When non-crystalline Ir50Ta50 (melt-quenched, frozen ions) is calculated with PBEsol + Kubo-Greenwood (remark: the same calculation in r2SCAN missed its lab check on glasses; a learned potential made the glass), the residual electrical resistivity is 171 μΩ-cm. We ran HSE06 on interstitial Cr in Pb2ZrTiO6 (R3m) (with the pure elements as reservoirs) (remark: a lower state may be missing; an unsure finite-size correction; a hybrid suits this metal reservoir poorly; not checked against measurements) and found that its charge-state +5 formation energy (EF at the VB maximum) is -7.17 eV. We ran HSE06 on r²SCAN geometries on a Ga atom (bonded to 5 O at 1.85 to 2.28 Å) in amorphous In-Ga mixed oxide with a molar In-to-Ga ratio of 3:1 (defect-free, melt-quenched sample 6) (remark: such values missed their lab check; a learned potential made the glass; the sign means little, as η is near 1) and found that its ⁷¹Ga C_Q is 18.3 MHz. We ran optB88-vdW//rev-vdW-DF2 on the reaction Al(CH3)2ClF* → Al(CH3)2Cl* + F* on Al-terminated D023-ZrAl3(110) (remark: the same calculation in rev-vdW-DF2 missed its lab check) and found that its ETS − EIS, with the adsorbed reactant as initial state is 0.99 eV.